First-principles data

r2SCAN+rVV10 gives O(ads) on bare Cu2O(111), atomic adsorption (areal density of adsorbates: 0.81 nm⁻²) (remark: the gap nearly closes, so it's sensitive to the cell and method; the surface is metastable, as it has a lower form; a bond of the surface opens) a non-local dispersion part of the adsorption energy of -0.01 eV, a change in zero-point vibrational energy on adsorption of 0.09 eV and a highest harmonic wavenumber of the adsorbate of 628 1/cm.

r2SCAN+rVV10 predicts that HF adsorbed at the bare (0001) face of β-Si3N4 (coverage 0.67 per nm², reacted: split into F (on Si) and H (on N), 1 F-H bond opened) (remark: the surface is metastable, as it has a lower form) has a non-local dispersion part of the adsorption energy of -0.08 eV.

r2SCAN+rVV10 predicts that SiH3(NEt2) adsorbed on bare Rh(111) (coverage 1.01 per nm², reacted: split into SiC4H10N (on Rh) and 3 × H (on Rh), 3 Si-H bonds opened) has a non-local dispersion part of the adsorption energy of -0.64 eV.

r2SCAN+rVV10 predicts that atomic H adsorbed on hydroxylated wurtzite ZnO(0001), with 5.6 bridging OH per nm² (coverage 0.92 per nm²) (remark: a self-trapped state could be lower; the gap nearly closes, so it's sensitive to the cell and method; the slab has an unscreened polarization field; a bond of the surface opens) has a non-local dispersion part of the adsorption energy of -0.05 eV, a change in zero-point vibrational energy on adsorption of 0.33 eV and a highest harmonic wavenumber of the adsorbate of 3175 1/cm.

r2SCAN+rVV10 gives SiI4/Ru(0001), clean surface (coverage 0.99 per nm², reacted: split into Si (on Ru) and 4 × I (on Ru), 4 I-Si bonds opened) a non-local dispersion part of the adsorption energy of -1.35 eV.

r2SCAN+rVV10 gives atomic H adsorbed on bare anatase TiO2(101) (areal density of adsorbates: 0.86 nm⁻²) (remark: a self-trapped state could be lower; the gap nearly closes, so it's sensitive to the cell and method) a non-local dispersion part of the adsorption energy of -0.04 eV, a change in zero-point vibrational energy on adsorption of 0.30 eV and a highest harmonic wavenumber of the adsorbate of 3654 1/cm.

r2SCAN+rVV10 predicts that a single fluorine atom adsorbed on the clean β-Ga2O3(010) surface (areal density of adsorbates: 0.73 nm⁻²) (remark: the gap nearly closes, so it's sensitive to the cell and method; the surface is metastable, as it has a lower form) has a non-local dispersion part of the adsorption energy of -0.05 eV, a change in zero-point vibrational energy on adsorption of 0.06 eV and a highest harmonic wavenumber of the adsorbate of 432 1/cm.

r2SCAN+rVV10 gives SOCl2 adsorbed on bare Cu(111) (coverage 1.14 per nm², reacted: split into SO (on Cu) and 2 × Cl (on Cu), 2 S-Cl bonds opened) a non-local dispersion part of the adsorption energy of -0.53 eV.